wurtzite AlN (P63mc), Mg at an interstitial site, neutral by r²SCAN → shortest Mg–Al interatomic distance 2.28 Å, Mg–Al stretching force constant for the nearest Al atom 11.0 eV/Å², Mg–Al distance (2nd to 5th nearest Al atoms) 2.47 Å, k_stretch(Mg–Al) for the 2nd–5th closest Al atoms to Mg 6.9 eV/Å²